At the EAM (force field) level, TaW3Al12 (Immm) shows a volume per atom of 17 Å³ per atom.